Computed values

crystal, symmetry, theory, m_e* [mₑ]
tetragonal PmCeO2I2, "P4mm, no. 99", r2SCAN+rVV10, 2.40
orthorhombic YCaCsF6, "Imma, no. 74", r2SCAN, 0.60
monoclinic C17H40N8O10, "C2, no. 5", r2SCAN+rVV10, 7.40
ZnBr2, I41/acd, r2SCAN+rVV10, 0.34
SrLaGa3O7, Cmm2, r2SCAN, 0.41
triclinic Ag2W2O7 (silver ditungstate), "P-1, no. 2", r2SCAN, 1.10
K2Ga2As2O7, Imm2, r2SCAN, 1.80
LiVMoO6, Cm, r2SCAN, 5.50